SnIrSe₄ in P2/m
functional: LDA
remark: doubtful: it includes the strain energy of another functional's geometry
formation enthalpy: -0.4 eV atom⁻¹